DFT results

Crystal  System  Theory  Remark  Result
amorphous 2:1:1 indium-gallium-zinc oxide  In atom (bonded to 6 O; 3.75 Å from the defect) at an O vacancy with one H 3.4 Å away (charge -1; as H on metal; the missing O was bonded to 3 In and 1 Zn; the metals nearest to the vacant site are Ga at 1.6 Å, In at 1.7 Å, In at 2.4 Å, Zn at 3.0 Å and In at 3.6 Å)  r²SCAN  not checked against measurements; a learned potential made the glass; metals trap two of the electrons, and in HSE06 such forms are almost never as stable as charge +1; without the cell's charged background, about 0.2 eV higher per unit of positive charge; with the core hole its sign may differ  initial-state In 1s binding-energy shift (relative to its element's mean in the defect-free film) -0.14 eV; initial-state In 1s binding-energy shift (relative to the same atom without the defect) -0.09 eV
amorphous 2:3:1 indium-gallium-zinc oxide  In atom (neighbours O at 2.04, 2.13, 2.18, 2.20, 2.33 and 2.63 Å; nearest metal Ga at 3.21 Å), pristine, quenched model 4  r²SCAN  not checked against measurements; a learned potential made the glass  initial-state In 1s binding-energy shift (relative to its element's mean in the defect-free film) 0.11 eV
amorphous 5:1:3 indium-gallium-zinc oxide  In atom (bonded to 5 O; 3.52 Å from the defect) at interstitial H (charge -1; as a hydroxyl; nearest metals Zn at 2.4 Å, Zn at 2.5 Å, In at 2.7 Å, In at 3.0 Å and Zn at 3.1 Å)  r²SCAN  not checked against measurements; a learned potential made the glass; it may ionize in a larger cell; metals trap two of the electrons, and in HSE06 such forms are almost never as stable as charge +1; without the cell's charged background, about 0.2 eV higher per unit of positive charge; with the core hole its sign may differ  initial-state In 1s binding-energy shift (relative to its element's mean in the defect-free film) -0.11 eV; initial-state In 1s binding-energy shift (relative to the same atom without the defect) 0.06 eV
amorphous InGaZnO4 with a low mass density of 5.53 g cm⁻³  In atom (bonded to 5 O; 3.88 Å from the defect) at an O vacancy with one H 4.3 Å away (charge +1; as H on metal; the missing O was bonded to 3 Ga and 1 Zn; the metals nearest to the vacant site are Ga at 2.1 Å, Zn at 2.2 Å, Ga at 2.4 Å, Ga at 2.5 Å and Ga at 3.1 Å)  r²SCAN  not checked against measurements; a learned potential made the glass; the structure isn't a minimum in HSE06; without the cell's charged background, about 0.2 eV higher per unit of positive charge; with the core hole its sign may differ  initial-state In 1s binding-energy shift (relative to its element's mean in the defect-free film) -0.10 eV; initial-state In 1s binding-energy shift (relative to the same atom without the defect) 0.29 eV
amorphous InGaO_x (In/Ga = 1/2)  In atom (bonded to 5 O; 3.35 Å from the defect) at interstitial H (charge +1; as a hydroxyl; nearest metals Ga at 2.4 Å, In at 2.6 Å, In at 2.7 Å, In at 2.9 Å and Ga at 3.1 Å)  r²SCAN  not checked against measurements; a learned potential made the glass; without the cell's charged background, about 0.2 eV higher per unit of positive charge; with the core hole its sign may differ  initial-state In 1s binding-energy shift (relative to its element's mean in the defect-free film) 0.51 eV; initial-state In 1s binding-energy shift (relative to the same atom without the defect) 0.24 eV
amorphous 2:1:3 indium-gallium-zinc oxide  In atom (bonded to 5 O; 2.32 Å from the defect) at interstitial H (charge -1; as a hydroxyl; nearest metals In at 2.3 Å, In at 2.5 Å, Zn at 2.5 Å, Zn at 2.6 Å and Zn at 2.7 Å)  r²SCAN  not checked against measurements; a learned potential made the glass; metals trap two of the electrons, and in HSE06 such forms are almost never as stable as charge +1; without the cell's charged background, about 0.2 eV higher per unit of positive charge; with the core hole its sign may differ  initial-state In 1s binding-energy shift (relative to its element's mean in the defect-free film) 0.32 eV; initial-state In 1s binding-energy shift (relative to the same atom without the defect) 0.10 eV
amorphous InZnO_x (In/Zn = 2/1)  In atom (bonded to 5 O; 3.27 Å from the defect) at two interstitial H from a split H2 (charge 0; as one H on metal and a hydroxyl; the metals nearest to either H are Zn at 1.6 Å, Zn at 1.7 Å, In at 2.6 Å, Zn at 2.6 Å and In at 2.6 Å)  r²SCAN  not checked against measurements; a learned potential made the glass; with the core hole its sign may differ  initial-state In 1s binding-energy shift (relative to its element's mean in the defect-free film) 0.20 eV; initial-state In 1s binding-energy shift (relative to the same atom without the defect) -0.16 eV
In2O3 in the amorphous state  In atom (bonded to 6 O; 3.46 Å from the defect) at an O vacancy (charge +2; the missing O was bonded to 4 In; nearest metals In at 2.1 Å, In at 2.1 Å, In at 2.6 Å, In at 3.0 Å and In at 3.5 Å)  r²SCAN  not checked against measurements; a learned potential made the glass; without the cell's charged background, about 0.2 eV higher per unit of positive charge; with the core hole its sign may differ  initial-state In 1s binding-energy shift (relative to its element's mean in the defect-free film) 0.04 eV; initial-state In 1s binding-energy shift (relative to the same atom without the defect) 0.19 eV
amorphous InZnO_x (In/Zn = 5/1)  In atom (bonded to 6 O; 3.17 Å from the defect) at interstitial H (charge +1; as a hydroxyl; nearest metals In at 2.4 Å, In at 2.6 Å, Zn at 2.8 Å, In at 2.8 Å and In at 2.8 Å)  r²SCAN  not checked against measurements; a learned potential made the glass; without the cell's charged background, about 0.2 eV higher per unit of positive charge; with the core hole its sign may differ  initial-state In 1s binding-energy shift (relative to its element's mean in the defect-free film) -0.12 eV; initial-state In 1s binding-energy shift (relative to the same atom without the defect) 0.09 eV
amorphous InGaO_x (In/Ga = 2/1)  In atom (bonded to 5 O; 3.48 Å from the defect) at interstitial H (charge -1; as H on metal; nearest metals Ga at 1.6 Å, In at 2.1 Å, Ga at 3.0 Å, Ga at 3.1 Å and Ga at 3.4 Å)  r²SCAN  not checked against measurements; a learned potential made the glass; usually not the lowest form at this charge; without the cell's charged background, about 0.2 eV higher per unit of positive charge; with the core hole its sign may differ  initial-state In 1s binding-energy shift (relative to its element's mean in the defect-free film) -0.07 eV; initial-state In 1s binding-energy shift (relative to the same atom without the defect) 0.01 eV
amorphous In-Ga-Zn oxide (In:Ga:Zn = 1:1:2)  In atom (with a share of the trapped electrons; neighbours O at 2.17, 2.20 and 2.36 Å; nearest metal Zn at 2.91 Å; 2.06 Å from the defect) at an O vacancy holding one H (charge -1; as H on metal; the missing O was bonded to 2 In and 2 Zn; nearest metals Zn at 1.7 Å, Zn at 2.0 Å, In at 2.1 Å, In at 2.1 Å and In at 3.1 Å)  r²SCAN  not checked against measurements; a learned potential made the glass; it may ionize in a larger cell; metals trap two of the electrons, and in HSE06 such forms are almost never as stable as charge +1; without the cell's charged background, about 0.2 eV higher per unit of positive charge; with the core hole its sign may differ  initial-state In 1s binding-energy shift (relative to its element's mean in the defect-free film) 0.25 eV; initial-state In 1s binding-energy shift (relative to the same atom without the defect) 0.14 eV
amorphous In-Ga oxide (In:Ga = 1:1)  In atom (bonded to 5 O; 3.79 Å from the defect) at an O vacancy holding one H (charge +1; as H on metal; the missing O was bonded to 1 In and 2 Ga; nearest metals Ga at 1.9 Å, Ga at 1.9 Å, In at 2.4 Å, In at 3.4 Å and Ga at 3.5 Å)  r²SCAN  not checked against measurements; a learned potential made the glass; without the cell's charged background, about 0.2 eV higher per unit of positive charge; with the core hole its sign may differ  initial-state In 1s binding-energy shift (relative to its element's mean in the defect-free film) 0.15 eV; initial-state In 1s binding-energy shift (relative to the same atom without the defect) 0.10 eV
amorphous InZnO_x (In/Zn = 1/1)  In atom (bonded to 6 O; 2.87 Å from the defect) at interstitial H (charge -1; as a hydroxyl; nearest metals In at 2.6 Å, Zn at 2.6 Å, In at 2.6 Å, In at 2.9 Å and Zn at 2.9 Å)  r²SCAN  not checked against measurements; a learned potential made the glass; metals trap two of the electrons, and in HSE06 such forms are almost never as stable as charge +1; includes a lasting rearrangement of the glass; without the cell's charged background, about 0.2 eV higher per unit of positive charge; with the core hole its sign may differ  initial-state In 1s binding-energy shift (relative to its element's mean in the defect-free film) 0.07 eV; initial-state In 1s binding-energy shift (relative to the same atom without the defect) 0.17 eV
amorphous InGaO_x (In/Ga = 3/1)  In atom (bonded to 5 O; 3.75 Å from the defect) at interstitial H (charge -1; as a hydroxyl; nearest metals Ga at 2.7 Å, Ga at 2.7 Å, In at 2.8 Å, In at 2.8 Å and Ga at 3.2 Å)  r²SCAN  not checked against measurements; a learned potential made the glass; metals trap two of the electrons, and in HSE06 such forms are almost never as stable as charge +1; includes a lasting rearrangement of the glass; without the cell's charged background, about 0.2 eV higher per unit of positive charge; with the core hole its sign may differ  initial-state In 1s binding-energy shift (relative to its element's mean in the defect-free film) -0.11 eV; initial-state In 1s binding-energy shift (relative to the same atom without the defect) 0.13 eV
amorphous 10:1:1 indium-gallium-zinc oxide  In atom (bonded to 5 O; 3.91 Å from the defect) at an O vacancy (charge +2; the missing O was bonded to 4 In; nearest metals In at 2.1 Å, In at 2.2 Å, In at 2.5 Å, In at 2.7 Å and In at 3.0 Å)  r²SCAN  not checked against measurements; a learned potential made the glass; includes a lasting rearrangement of the glass; without the cell's charged background, about 0.2 eV higher per unit of positive charge; with the core hole its sign may differ  initial-state In 1s binding-energy shift (relative to its element's mean in the defect-free film) 0.11 eV; initial-state In 1s binding-energy shift (relative to the same atom without the defect) -0.06 eV
amorphous 4:1:1 indium-gallium-zinc oxide  In atom (bonded to 5 O; to 4 O without the defect; 3.86 Å from the defect) at an O vacancy (charge 0; the missing O was bonded to 4 In; nearest metals In at 1.8 Å, In at 2.0 Å, In at 2.4 Å, In at 2.7 Å and In at 3.6 Å)  r²SCAN  not checked against measurements; a learned potential made the glass; it may ionize in a larger cell; with the core hole its sign may differ  initial-state In 1s binding-energy shift (relative to its element's mean in the defect-free film) -0.19 eV; initial-state In 1s binding-energy shift (relative to the same atom without the defect) -0.14 eV